According to PBEsol, the (110) MgPtNiAl surface (F-43m, cubic) (8.5 Å thick film) has a work function Φ of 4.41 eV.

According to HSE12s, the (100) Cu2InSn surface (Pmmn, orthorhombic) (8.1 Å thick film) (remark: doubtful) has a near-Fermi-level density of states (DOS, window half-width ≈ 0.2 eV) of 0.383 states/eV per atom.

According to r2SCAN, TaSiC2 (P1, triclinic) has a unit cell dimension a of 3.252 Å, a cell length b of 5.759 Å, a c lattice constant of 5.931 Å, a mass per unit volume of 8.239 g/cc, a nearest-neighbor distance averaged over all atoms of 1.932 Å and a mean bond length at the Ta site for 5-fold coordination of 2.182 Å.

At the r²SCAN+D3(BJ) level, a 2D sheet of Ti2STe3 (Pm, monoclinic) (layer count 1) shows a near-Fermi-level density of states (DOS, window half-width ≈ 0.2 eV) of 0.332 states/eV per atom.

At the PBEsol level, SnC (R-3m, rhombohedral) shows a near-Fermi-level density of states (DOS, window half-width ≈ 0.2 eV) of 0.146 states/eV per atom.

At the LDA level, neutral Vac_Si (9-fold site) in HfMoSi4 (P4/mmm, tetragonal) (24-atom cell, μ_i = μ_i(pure element)) (remark: doubtful: it includes the strain energy of another functional's geometry) shows a defect formation energy of 2.45 eV.

According to r2SCAN, Cu_Au in CaPdAuAg (I-4m2, tetragonal) (1-in-8 replacement) has a unit cell dimension a of 4.219 Å, a c lattice constant of 8.350 Å, an average bond length at the dopant site (12 nearest neighbors) of 2.931 Å and a change in average atomic volume of -0.694 %.

According to r2SCAN, Cs2K2CdP2 (R-3m) has a harmonic mean of the directional hole effective masses of 1.489 m_0, a shear modulus (VRH average) of 6.40 GPa, a modulus of elasticity (Hill average) of 16.89 GPa, an elastic stiffness coefficient c11 of 25.19 GPa, an elastic stiffness coefficient c12 of 9.40 GPa and an elastic stiffness coefficient c13 of 9.47 GPa.

At the SG4 level, K_Sr in BaSrAl4 (F-43m, cubic) (1-in-4 replacement) shows a near-Fermi-level density of states (DOS, window half-width ≈ 0.4 eV) of 0.518 states/eV per atom.

According to PET-OMat-S (machine-learned potential), Pb substituting for Ga in Cu7GaSi2 (I4/mmm) (1 in 5) has a substitution energy of 1.04 eV.

At the PBEsol level, Sc substituting for La in La2NiO4 (Cmce) (12.5% Sc) (remark: doubtful) shows a near-Fermi-level density of states (DOS, window half-width ≈ 0.4 eV) of 0.200 states/eV per atom, a spin polarisation in the vicinity of the Fermi level of -12.17 %, a cell spin magnetic moment of 1.977 Bohr magnetons and a largest on-site spin moment of 1.268 Bohr magnetons.

According to HSE06, neutral Vac_Sb in CsKAgSb (P2_1/m, monoclinic) (supercell size: 32 atoms) (remark: doubtful) has a cell spin magnetic moment of 1 Bohr magnetons.

According to PET-MAD-S 1.6+D3(BJ) (machine-learned potential), In3Al2As3Sb2 (Imm2, orthorhombic) has a volume of 28.2 Å³/atom.

At the PBEsol level, HfTaGe (I4/mmm, tetragonal) shows a lowest ω_opt(Γ) (< 0 if imaginary) of 91.25 cm-1.

According to PET-OMat-S (machine-learned potential), neutral Vac_Ga (site 1 of 3) in Ga3BN3P (P3m1, trigonal) (32-atom cell, μ_i = μ_i(pure element)) has a defect formation energy of 5.91 eV.

According to PBEsol, neutral Pd_Si in TiPd5Si (P4/mmm, tetragonal) (supercell size: 28 atoms) has a near-Fermi-level density of states (DOS, window half-width ≈ 0.4 eV) of 0.349 states/eV per atom.

According to r2SCAN, the (11-20) CsLiTeCl6 surface (P312, trigonal) (9.9 Å thick film) has an E_surf of 0.23 J m-2.

At the r2SCAN level, Ti4Co3NiSi4 (Pm, monoclinic) shows a mean bond length at the Co site for 4-fold coordination of 2.288 Å and a mean bond length at the Ni site for 4-fold coordination of 2.308 Å.

At the HSE06+D3 level, a 2D sheet of ZrSn2S4Se2 (C2/m, monoclinic) (2 ML) shows a calculated direct band gap of 1.887 eV.

According to PBEsol, the (11-20) surface of KRhF6 (R-3) (11.2 Å film) has a calculated energy band gap of 0.00 eV.

According to r2SCAN, neutral C_i in Mg4Au3Bi (R-3m, rhombohedral) (32-atom cell, μ_i = μ_i(pure element)) has a defect formation energy of 2.76 eV.

At the r²SCAN+rVV10+SOC level, Cs2Al2P2S (C2/m, monoclinic) shows an electron effective mass m* of 0.41 m_0.

According to PBEsol, Ba4Ti4P7N (I-42m, tetragonal) has a ΔH_f of -1.09 eV per atom.

According to AM05, ScInS2 (P6_3/mmc, hexagonal) (remark: doubtful: it includes the strain energy of another functional's geometry) has a ΔH_f of -1.34 eV per atom.